First-principles data

| Formula | Space group | Case | Functional | Remark | Result |
|---|---|---|---|---|---|
| Ba2BiI (barium bismuth iodide) | R-3m | - | WC | doubtful: it includes the strain energy of another functional's geometry | E_f -1.4 eV per atom |
| Au1 Ba2 F1 O2 | R-3m | - | PBEsol+D3 | - | E_f -2.5 eV per atom |
| Pb4CdSTe4 | R-3m | - | B3PW91 | - | calculated band gap Eg 1.2 eV |
| intermetallic V4Mo | R-3m | at 4 GPa | HSE06 | doubtful: the k-mesh, or the interpolation on it, may be too coarse; without LO-TO splitting | ω_max(Γ) 275 1/cm |